Simulation summary

[RPBE//rev-vdW-DF2] the reaction Al(N(CH3)2)2I* → Al(N(CH3)2)2* + I* on Al-terminated γ-TiAl(110): Ea from the adsorbed reactant = 0.21 eV, apparent activation barrier, referenced to the gas-phase reactant = -1.19 eV
[optB88-vdW//rev-vdW-DF2] Ni(CH2CHCH2)(ads) → Ni(CH2CCH2)(ads) + H(ads) on Si-terminated NiSi2(111) (remark: this method puts whole depositions too far uphill): reaction energy for separately adsorbed reactants and products = 0.77 eV
[HSE06-D3(BJ)//r2SCAN+rVV10] amorphous Si3N4 with 4.3 NH2 and 4.3 NH per nm², tetrakis(dimethylamido)titanium adsorbed on a full inhibitor layer of acetylacetone (enol) (bound by Hacac + NH2* → C5H7O2* + NH3; 3.4 per nm²), 1.16 nm² cell (remark: not checked against measurements; one patch of a glass that a learned potential made; the slab has a lower form): molecular E_ads, negative for exothermic adsorption = -0.75 eV
[r2SCAN] diamond cubic Si, (Zn_Si + V_Si) complex, lowest formation energy configuration for each q: E(0/−) - E_VBM = 0.56 eV, pressure derivative of the (0/-1) level position above the valence-band maximum = -1 meV/GPa, pressure dependence of the (0/-1) level depth below EC, d(EC − ET)/dP = -17 meV/GPa
[r2SCAN] P21/c ZrO2 with 3.12% of the cations replaced by Be, charge-balanced by O vacancies at 1.56% site concentration, on a (111) polar-phase template at 0% epitaxial strain, in its own energetically favored orientation, one Zr31BeO63 quasirandom configuration (remark: not checked against measurements; the monoclinic phase is strongly distorted): pseudocubic short-axis length = 5.117 Å, intermediate edge length of the pseudocubic cell = 5.198 Å, longest edge of the pseudocubic cell = 5.404 Å
[r2SCAN+rVV10] clean tungsten (110) surface, reaction Hf(OtBu)4 → C16H35HfO4* + H* (by C-H scission; Hf(OtBu)4 = tetrakis(tert-butoxo)hafnium) at a full inhibitor layer of butanal (bound by butanal → C4H7O* + ½ H2; 4.0 per nm²), less one molecule per cell,, 1.48 nm² periodic slab model: Bader charge of the reacting W atom at the transition state = 0.30 e, Bader charge of the reacting C atom at the transition state = -0.25 e, Bader charge of the reacting H atom at the transition state = -0.19 e
[r2SCAN+rVV10 with HSE06 band edges] molybdenite (MoS2) (P63/mmc), Na_Mo (remark: a charge may not be stable; a lower state may be missing; a further charge may be stable): lowest stable net charge = -3 e
[rev-vdW-DF2 with HSE06 band edges] cubic AlSb, In_Al, chemical potentials referenced to the elemental phases (remark: not checked against measurements): energy of defect formation with the Fermi level at the gap centre = 0.35 eV, most stable charge state with the Fermi level at midgap = 0.00 e